First-principles data

formula & symmetry & method & result \\
\hline
tantalum vanadium selenide (TaVSe$_3$) & C2/m, no. 12 & r²SCAN+rVV10 & valence-band hole effective mass at an angle of 10° to the reciprocal axis c* 1.6 mₑ; m*$_h$,b 2.0 mₑ; hole effective mass at 10° from the a axis 10 mₑ \\
cesium barium thorium selenide (Cs$_2$BaThSe$_4$) & P2/m, no. 10 & r²SCAN+rVV10 & m*$_h$,b 0.73 mₑ; m* of holes at 4° from the normal to (100) 0.99 mₑ; hole effective mass at 4° from the c axis 1.8 mₑ \\
Al2Te2IBr & Cm & r²SCAN+rVV10 & m*$_h$,b 0.39 mₑ; valence-band hole effective mass at an angle of 19° to the reciprocal axis c* 2.6 mₑ; hole effective mass at 19° from the a axis 4.5 mₑ \\
calcium scandium fluoride (CaScF$_5$) & C2/c, no. 15 & r²SCAN & m* of holes at 5° from the normal to (100) 5.0 mₑ; m*$_h$,b 6.8 mₑ; hole effective mass at 5° from the c axis 22 mₑ \\
Na3AsO3S & R3c & r²SCAN & ab-plane hole mass 18 mₑ; hole effective mass along the c axis 2.3 mₑ \\
sodium dysprosium thulium telluride (Na$_2$DyTmTe$_4$) & P2/m, no. 10 & r²SCAN+rVV10 & effective hole mass parallel to a 0.37 mₑ; m*$_h$,b 0.38 mₑ; m$_h$* (⊥ ab plane) 2.5 mₑ \\
RuAgO$_4$F & C2/m, no. 12 & r²SCAN & hole effective mass along a direction 2° from [101] 0.51 mₑ; hole effective mass along a direction 7° from [10$\bar{1}$] 32 mₑ \\
ordered Ba$_{0.8}$Ca$_{0.2}$ZrO$_3$ & I$\bar{4}$2m, no. 121 & r²SCAN & ab-plane hole mass 3.2 mₑ; hole effective mass along the c axis 13 mₑ \\
actinium uranium oxide (Ac$_6$UO$_{12}$) & R$\bar{3}$, no. 148 & r²SCAN & ab-plane hole mass 4.8 mₑ; hole effective mass along the c axis 20 mₑ \\
Au$_2$BaTe$_2$S$_6$ & P$\bar{1}$, no. 2 & r²SCAN+rVV10 & hole effective mass at 22° from the a axis 0.97 mₑ; hole effective mass along a direction 8° from [11$\bar{1}$] 1.7 mₑ; hole effective mass along a direction 17° from [011] 2.2 mₑ \\
hafnium zirconium platinum antimonide (Hf$_2$ZrPt$_4$Sb$_4$) & I$\bar{4}$2m, no. 121 & r²SCAN & ab-plane hole mass 0.42 mₑ; hole effective mass along the c axis 1.9 mₑ \\
TiPbSiO$_5$ & C2/c, no. 15 & r²SCAN & m*$_h$,b 0.65 mₑ; hole effective mass along a direction 10° from [101] 1.2 mₑ; hole effective mass along a direction 6° from [10$\bar{1}$] 1.8 mₑ \\
(NH$_4$)$_2$Nd$_2$(CO$_3$)(C$_2$O$_4$)$_3$·2H$_2$O & P$\bar{1}$, no. 2 & r²SCAN+rVV10 & hole effective mass along [01$\bar{1}$] 1.5 mₑ; hole effective mass along a direction 21° from [1$\bar{1}$0] 9.7 mₑ \\
ZnInAlTeSe3 & P1 & r²SCAN+rVV10 & hole effective mass along a direction 2° from [11$\bar{1}$] 0.19 mₑ; hole effective mass along a direction 12° from [111] 1.1 mₑ; hole effective mass along [1$\bar{1}$0] 5.4 mₑ \\
K$_2$CeN$_6$O$_{18}$ & P2$_1$/c, no. 14 & r²SCAN & m*$_h$,b 32 mₑ \\
actinium cadmium technetium oxide (Ac$_2$CdTcO$_6$) & C2/m, no. 12 & r²SCAN & valence-band hole effective mass at an angle of 20° to the reciprocal axis c* 2.7 mₑ; m*$_h$,b 7.4 mₑ; hole effective mass along [10$\bar{1}$] 17 mₑ \\
LaIn(PO$_{4}$)$_{2}$ & P$\bar{3}$ & r²SCAN & ab-plane hole mass 2.8 mₑ; hole effective mass along the c axis 2.5 mₑ \\
Y2Ag2USe6 & P-1 & r²SCAN+rVV10 & hole effective mass along a direction 24° from [1$\bar{1}$1] 4.0 mₑ; hole effective mass at 21° from the b axis 6.2 mₑ; hole effective mass along a direction 22° from [11$\bar{1}$] 6.4 mₑ \\
PbPmInBr6 & P-31c & r²SCAN+rVV10 & ab-plane hole mass 1.0 mₑ; hole effective mass along the c axis 4.8 mₑ \\
NiGeSe$_3$ & C2/m, no. 12 & r²SCAN+rVV10 & valence-band hole effective mass at an angle of 18° to the reciprocal axis c* 1.1 mₑ; hole effective mass at 18° from the a axis 1.5 mₑ; m*$_h$,b 2.3 mₑ \\
Cs3Sm2BiTe6 & C2/m & r²SCAN+rVV10 & m*$_h$,b 1.3 mₑ; hole effective mass at 2° from the a axis 1.4 mₑ; valence-band hole effective mass at an angle of 2° to the reciprocal axis c* 4.5 mₑ \\
Y$_2$OSe$_2$ & Ibam, no. 72 & r²SCAN & hole effective mass along the c axis 0.24 mₑ; m*$_h$,b 0.80 mₑ; effective hole mass parallel to a 0.98 mₑ \\
SrZr(PO4)2 & C2/m & r²SCAN & m*$_h$,b 2.0 mₑ; hole effective mass along a direction 20° from [10$\bar{1}$] 4.8 mₑ \\
C$_{13}$H$_{16}$N$_2$O$_2$S & P$\bar{1}$, no. 2 & r²SCAN+rVV10 & hole effective mass along a direction 7° from [10$\bar{1}$] 7.1 mₑ; hole effective mass along a direction 14° from [101] 31 mₑ \\
CdK$_2$GeSe$_4$ & I$\bar{4}$2m, no. 121 & r²SCAN+rVV10 & ab-plane hole mass 1.0 mₑ; hole effective mass along the c axis 1.4 mₑ \\
Rb6CaI8 & R-3 & r²SCAN+rVV10 & ab-plane hole mass 7.6 mₑ \\
NaTl2PaBr8 & P2/m & r²SCAN+rVV10 & hole effective mass at 5° from the c axis 1.1 mₑ; m* of holes at 5° from the normal to (100) 4.1 mₑ; m*$_h$,b 20 mₑ \\
barium yttrium oxide (Ba$_3$Y$_2$O$_6$) & I4/mmm, no. 139 & r²SCAN & ab-plane hole mass 1.1 mₑ \\
C8H15N5O8 & P-1 & r²SCAN+rVV10 & hole effective mass at 7° from the a axis 16 mₑ; valence-band hole effective mass at an angle of 6° to the reciprocal axis c* 49 mₑ \\
SrCa5Te6 & C2/m & r²SCAN+rVV10 & hole effective mass along a direction 7° from [101] 0.60 mₑ; hole effective mass perpendicular to that direction 0.61 mₑ \\
MgCd4S5 & I-4 & r²SCAN+rVV10 & ab-plane hole mass 1.0 mₑ; hole effective mass along the c axis 1.0 mₑ \\
Ba$_2$GeSe$_2$S$_2$ & P2$_1$/m, no. 11 & r²SCAN+rVV10 & m*$_h$,b 0.19 mₑ; effective hole mass parallel to a 6.1 mₑ; m$_h$* (⊥ ab plane) 21 mₑ \\